Simulation summary

W7HfO24 (space group P-1, #2); r2SCAN+U (remark: the magnetic order is undecided); net magnetic moment μ 0.06 Bohr magnetons per atom
LiGdCu8Sb6F48 (space group R-3); r²SCAN (remark: the magnetic order is undecided); net magnetic moment μ 0.02 Bohr magnetons per atom
H4OCdCl3F (space group C2/m, #12); r2SCAN+rVV10; net magnetic moment μ 0.00 Bohr magnetons per atom
Li2CdSiS4 (space group Pmn21); r²SCAN; net magnetic moment μ 0.00 Bohr magnetons per atom
ZrTiTaW2C5 (space group P3m1); r²SCAN; net magnetic moment μ 0.00 Bohr magnetons per atom
VO (space group C2/m); r²SCAN; net magnetic moment μ 0.00 Bohr magnetons per atom
Cu7Ge (space group Fm-3m); r²SCAN; net magnetic moment μ 0.00 Bohr magnetons per atom
Sn5Ru8Nb3Sr2Na (space group P4/mmm, #123); r2SCAN+rVV10; net magnetic moment μ 0.00 Bohr magnetons per atom
CsCd2F5·2H2O (space group Immm, #71); r2SCAN+rVV10; net magnetic moment μ 0.00 Bohr magnetons per atom
MgAl3SnN5 (space group P21); r²SCAN; net magnetic moment μ 0.00 Bohr magnetons per atom
Zr4CN3 (space group P6_3/mmc, #194); r²SCAN; net magnetic moment μ 0.00 Bohr magnetons per atom
pyrochlore gadolinium zirconate; r²SCAN; net magnetic moment μ 0.00 Bohr magnetons per atom
pyrite-type rhodium diselenide; r2SCAN+D3; net magnetic moment μ 0.00 Bohr magnetons per atom
CrMn2SbO6 (space group P-1, #2); r2SCAN+U; net magnetic moment μ 0.00 Bohr magnetons per atom
Hf2CN (space group Fd-3m); r²SCAN; net magnetic moment μ 0.00 Bohr magnetons per atom
Ir5Rh3 (space group P4/mmm, #123); r²SCAN; net magnetic moment μ 0.00 Bohr magnetons per atom
BiAlAgY4Ca (space group Fmmm, #69); PBEsol; net magnetic moment μ 0.00 Bohr magnetons per atom
W31N48 (space group Amm2, #38); r²SCAN (remark: the magnetic order is undecided); net magnetic moment μ 0.01 Bohr magnetons per atom
Cu3VSe4 (space group I-42m); r²SCAN; net magnetic moment μ 0.00 Bohr magnetons per atom
AlBe2SbTe2 (space group Pmmm, #47); r2SCAN+rVV10; net magnetic moment μ 0.00 Bohr magnetons per atom
CuAlSi2P4 (space group Pc); r²SCAN; net magnetic moment μ 0.00 Bohr magnetons per atom
BiCu16Zn7AlGe7S32 (space group Cm); B3LYP; net magnetic moment μ 0.00 Bohr magnetons per atom
SnNaI3 (space group Pnma, #62); HSE06; net magnetic moment μ 0.00 Bohr magnetons per atom
Bi2PbSr2Si3O12 (space group P-1, #2); r²SCAN; net magnetic moment μ 0.00 Bohr magnetons per atom
ZnSr2O3 (space group C2/c, #15); r²SCAN; net magnetic moment μ 0.00 Bohr magnetons per atom
Li7Ni8CuBi8 (space group Fm-3m); r2SCAN+rVV10; net magnetic moment μ 0.00 Bohr magnetons per atom
BeCa16Ba7Br48 (space group P31m, #157); r2SCAN0; net magnetic moment μ 0.00 Bohr magnetons per atom
Zr4CsN5 (space group Cmmm, #65); r2SCAN+rVV10; net magnetic moment μ 0.00 Bohr magnetons per atom
CuSc5O8 (space group C2); HSE06; net magnetic moment μ 0.00 Bohr magnetons per atom
Cs3AsO3 (space group R-3c, #167); r2SCAN0; net magnetic moment μ 0.00 Bohr magnetons per atom
TiCu3AgTe4 (space group P-43m, #215); r2SCANh; net magnetic moment μ 0.00 Bohr magnetons per atom
TiHf2O6 (space group P2_1/c, #14); r²SCAN; net magnetic moment μ 0.00 Bohr magnetons per atom